DFT results

- Zr3Ti2Sb3 (P63/mcm, no. 193), Nb_{Ti}, substitution level 1/8: r2SCAN+rVV10 density of states within about 0.4 eV of the Fermi level 0.822 states/eV per atom
- V15Al (Pm-3m, no. 221), B_{i}⁰, 32-site supercell: HSE06 density of states within about 0.4 eV of the Fermi level 0.880 states/eV per atom
- CoCu3Al5 (100) (I-4m2, no. 119), 6.0 Å thick film: EAM (force field) surface energy 0.74 J/m2
- HfZr2SnSe8 (P-3m1), Nb substituting for Hf, 1 in 4: HSE06+D3(BJ) (remark: doubtful: it includes the strain energy of another functional's geometry) substitution energy 2.46 eV
- Fe3Pt2Ni3 (P4mm, no. 99), Ru_{Fe} (next to 6 Fe, 2 Ni and 4 Pt), substitution level 1/12: PBEsol density of states within about 0.4 eV of the Fermi level 1.081 states/eV per atom, spin polarisation near the Fermi level -29.77 %, net spin moment of the cell 40.44 μB, largest spin moment on one atom 2.883 μB
- PdSnSe2, (11-20) surface slab, thickness t ≈ 8 Å (ordered-cell indices), Fe substitution at the outermost Sn sites: PBEsol work function 5.16 eV
- Mo3GeSi5 (010) (Imm2, no. 44), 9.6 Å thick film: v2-sregTM computed band gap 0.00 eV
- Au4Ag5 (100) (I4/mmm, no. 139), 8.6 Å thick film: LDA density of states within about 0.2 eV of the Fermi level 0.301 states/eV per atom
- MgZnSe2 (Pmn21, no. 31): PBEsol+D3 computed widest gap near the Fermi level 1.947 eV, computed gap between filled and empty levels 1.947 eV
- HfNb3CN2 (C2), V substituting for Nb (site 3 of 3), 1 in 15: HSE06 substitution energy 0.51 eV
- Ti3InS6 (R-3), Ni substituting for In, 1 in 4: r2SCAN+rVV10 substitution energy 0.26 eV
- Ta9MoNb2C6 (Cm), close pair: HSE06 (remark: doubtful: it includes the strain energy of another functional's geometry) interaction energy of the pair (negative for attraction) 0.092 eV
- MgZnC2N4 (I212121, no. 24): PET-OMat-S (machine-learned potential) bulk modulus 64 GPa
- Ti2Ag5 (I4/mmm), (110) surface, 8.2 Å film: r2SCAN surface energy 1.45 J/m2
- KAuCl2 (100) (C2/m, no. 12), 8.1 Å thick film: HISS+SOC computed smallest direct gap 5.685 eV
- Be2Si2As3P (Pm): rSCAN energy of mixing from BeSiP2 and BeSiAs2 in the Pmn21 structure 2.094 meV/atom
- Ni2AgCu5 (Pmm2, no. 25): SevenNet-0 (machine-learned potential) formation energy 0.08 eV/atom
- Cu2Al (10-10) (P-3m1, no. 164), 14.2 Å thick film: HSE06 (remark: doubtful: it includes the strain energy of another functional's geometry) surface energy 1.72 J/m2
- TaAuAl (100) (P4/nmm, no. 129), 8.5 Å thick film: r2SCAN density of states within about 0.2 eV of the Fermi level 0.548 states/eV per atom
- Ni2Pd4AgBi (P4/mmm, no. 123): r2SCAN elastic constant C13 128.2 GPa, elastic constant C33 189.7 GPa, elastic constant C44 58.77 GPa, largest spin moment on one atom 0.674 μB, energy of mixing from Pd6AgBi and Ni6AgBi in the P4/mmm structure 33.21 meV/atom, Poisson's ratio (Hill average) 0.363
- Ba2Mg4GaSn3 (P-4m2, no. 115), V_{Mg}⁰ (site 2 of 3), pure-element reservoirs, 30-atom supercell: HSE06 (remark: doubtful: it includes the strain energy of another functional's geometry) formation energy 2.18 eV
- Fe3Co2Ni3B4 (Cm, no. 8): MACE-MPA-0 (machine-learned potential) bulk modulus 237 GPa
- SrRuSi2 (P21/m): HSE06 density of states within about 0.2 eV of the Fermi level 0.337 states/eV per atom
- Hf4Ru7Si6 (Im-3m, no. 229), V_{Hf}⁰, 34-site supercell: r2SCAN mean outward shift of the defect site's first shell of neighbours -0.070 Å, largest shift of a host atom 0.146 Å
- CsInBr3 (P-1, no. 2): HISS computed band gap 4.08 eV
- WTi2C2Si (P3m1, no. 156), Mn_{Ti} (site 3 of 4), substitution level 1/16: PBEsol (remark: doubtful: the cells may differ in a second way, such as a distortion that only some of them made, so their differences needn't come from the stated change) density of states within about 0.4 eV of the Fermi level 0.420 states/eV per atom
- In3AsSb2 (Cmc21, no. 36): r2SCAN density of states within about 0.4 eV of the Fermi level 0.323 states/eV per atom
- HfTi6Sn4 (R-3m, no. 166): HSE06 computed band gap 0.00 eV
- TaPd (P4/nmm), (110) surface, 9.3 Å film: HSE06 work function 4.54 eV
- Pt6Zn2PbSb3 (Pm, no. 6): r2SCAN mean distance from Sb to its 6 nearest neighbours 2.721 Å, mean distance from Pb to its 6 nearest neighbours 2.814 Å
- Os5Ru4As6 (R3): r2SCAN+SOC density of states within about 0.4 eV of the Fermi level 0.683 states/eV per atom
- Fe2CoPd3 (110) (P4/mmm, no. 123), 11.2 Å thick film: PBEsol density of states within about 0.2 eV of the Fermi level 0.981 states/eV per atom, spin polarisation near the Fermi level -68.59 %, largest spin moment on one atom 3.164 μB